First-principles data

Calculations on F2 Na4 Ni1 O7 P2 [Imma, orthorhombic] with r2SCAN+U yield an electron occupation of the 2p subshell per fluorine atom of 5.8 and a mean energy of the filled fluorine 2p states measured from the valence band edge of -2.53 eV.
With r2SCAN, we obtain for Sc4AuSbO [Cmcm] an electron occupation of the 5p subshell per antimony atom of 4.0, a band center ε_5p − EF of occupied Sb states of -3.46 eV, an electron occupation of the 2p subshell per oxygen atom of 4.9 and a band center ε_2p − EF of occupied O states of -6.76 eV.
With r2SCAN+rVV10, we obtain for La3 Si1 Te2 [Fddd, orthorhombic] an electron occupation of the 5s subshell per tellurium atom of 1.6, a band center ε_5s − EF of occupied Te states of -11.85 eV, an electron occupation of the 5p subshell per tellurium atom of 4.4 and a band center ε_5p − EF of occupied Te states of -3.58 eV.
With r2SCAN, we obtain for Bi1 F1 S1 [P63mc, hexagonal] an electron occupation of the 2p subshell per fluorine atom of 5.6 and a mean energy of the filled fluorine 2p states measured from the valence band edge of -4.40 eV.
Calculations on Th1 Tl1 [Pbcm, orthorhombic] with r2SCAN yield an electron occupation of the 6p subshell per thallium atom of 2.0 and a band center ε_6p − EF of occupied Tl states of -1.68 eV.
With r2SCAN, we obtain for Am1 N3 Ta1 [Pnma, orthorhombic] an electron occupation of the 6d subshell per americium atom of 1.4, a band center ε_6d − EF of occupied Am states of -3.38 eV, an electron occupation of the 5f subshell per americium atom of 6.1, a band center ε_5f − EF of occupied Am states of -1.18 eV, an electron occupation of the 5d subshell per tantalum atom of 2.6 and a band center ε_5d − EF of occupied Ta states of -3.94 eV.
Calculations on Cr4 Ta1 V1 [F-43m, cubic] with r2SCAN yield an electron occupation of the 5d subshell per tantalum atom of 3.9, a band center ε_5d − EF of occupied Ta states of -2.48 eV, an electron occupation of the 3d subshell per vanadium atom of 3.8, a band center ε_3d − EF of occupied V states of -1.88 eV, an electron occupation of the 3d subshell per chromium atom of 5.2 and a band center ε_3d − EF of occupied Cr states of -2.27 eV.
With r2SCAN, we obtain for Al1 Ir1 Mg1 Pd1 [F-43m, cubic] an electron occupation of the 5d subshell per iridium atom of 8.4, a band center ε_5d − EF of occupied Ir states of -2.91 eV, an electron occupation of the 4d subshell per palladium atom of 9.4, a band center ε_4d − EF of occupied Pd states of -3.97 eV, an electron occupation of the 3p subshell per aluminum atom of 2.4 and a band center ε_3p − EF of occupied Al states of -4.18 eV.
With r2SCAN, we obtain for Hf2 Nb1 Sn1 [P4/mmm, tetragonal] an electron occupation of the 5p subshell per tin atom of 3.0 and a band center ε_5p − EF of occupied Sn states of -2.94 eV.
Calculations on Fe1 Hg1 O3 [P21/m, monoclinic] with r2SCAN+U+rVV10 yield an electron occupation of the 5d subshell per mercury atom of 9.7, a mean energy of the filled mercury 5d states measured from the valence band edge of -5.61 eV, an electron occupation of the 3d subshell per iron atom of 5.7, a mean energy of the filled iron 3d states measured from the valence band edge of -5.74 eV, an electron occupation of the 2p subshell per oxygen atom of 5.0 and a mean energy of the filled oxygen 2p states measured from the valence band edge of -3.20 eV.
With r2SCAN, we obtain for Cu1 Ga2 Ni5 [Pbam, orthorhombic] an electron occupation of the 3d subshell per nickel atom of 8.9, a band center ε_3d − EF of occupied Ni states of -1.77 eV, an electron occupation of the 3d subshell per copper atom of 9.7, a band center ε_3d − EF of occupied Cu states of -3.19 eV, an electron occupation of the 4s subshell per gallium atom of 1.3 and a band center ε_4s − EF of occupied Ga states of -7.35 eV.
Calculations on LaAlH6 [R-3m] with r2SCAN yield an electron occupation of the 1s subshell per hydrogen atom of 1.2 and a mean energy of the filled hydrogen 1s states measured from the valence band edge of -2.44 eV.
With r2SCAN, we obtain for Al1 Si2 Y3 [Pnma, orthorhombic] an electron occupation of the 4d subshell per yttrium atom of 2.1, a band center ε_4d − EF of occupied Y states of -1.84 eV, an electron occupation of the 3p subshell per aluminum atom of 2.2, a band center ε_3p − EF of occupied Al states of -3.37 eV, an electron occupation of the 3p subshell per silicon atom of 3.1 and a band center ε_3p − EF of occupied Si states of -2.52 eV.
With r2SCAN+rVV10, we obtain for C2H10Cl4CuN2 [P21/c, monoclinic] an electron occupation of the 2p subshell per carbon atom of 2.9, a mean energy of the filled carbon 2p states measured from the valence band edge of -6.12 eV, an electron occupation of the 3p subshell per chlorine atom of 5.6 and a mean energy of the filled chlorine 3p states measured from the valence band edge of -2.23 eV.
With r2SCAN, we obtain for Y2ZnS4 thiospinel an electron occupation of the 4d subshell per yttrium atom of 1.7, an electron occupation of the 3d subshell per zinc atom of 10, a mean energy of the filled zinc 3d states measured from the valence band edge of -6.03 eV, an electron occupation of the 3p subshell per sulfur atom of 4.9 and a mean energy of the filled sulfur 3p states measured from the valence band edge of -1.79 eV.
With r2SCAN, we obtain for TlBi(CO3)2 [C2/c] an electron occupation of the 6s subshell per thallium atom of 2.0, a mean energy of the filled thallium 6s states measured from the valence band edge of -2.45 eV, an electron occupation of the 6p subshell per thallium atom of 0.4, a mean energy of the filled thallium 6p states measured from the valence band edge of -3.31 eV, an electron occupation of the 6s subshell per bismuth atom of 1.9 and a mean energy of the filled bismuth 6s states measured from the valence band edge of -8.35 eV.